Computed values

HSE run on diamond cubic Si, Sc_Si defect, charge 0, spin 1/2, about Cs symmetry, nucleus: Si with 4 Si at 2.35 to 2.36 Å, 5.56 Å from the atom with the most spin, mean of 3 alike (remark: sensitive to the k-mesh; the isotropic part lacks core polarization) finished: ²⁹Si isotropic hyperfine coupling constant = -15.5 MHz, axial component b of the ²⁹Si hyperfine tensor (A∥ = a + 2b) = -3.07 MHz
r2SCAN on HSE06 geometries run on 4H-SiC (P63mc), nearest-neighbor F_i–B_C pair, 4H polytype, charge +1, spin 1/2, on the quasi-cubic site of C, about Cs symmetry, nucleus: Si with 3 C at 1.87 to 1.90 Å and 1 B at 1.92 Å, 1.92 Å from the atom with the most spin, mean of 2 alike (remark: the isotropic part lacks core polarization) finished: ²⁹Si isotropic hyperfine coupling constant = 14.2 MHz, axial component b of the ²⁹Si hyperfine tensor (A∥ = a + 2b) = -2.74 MHz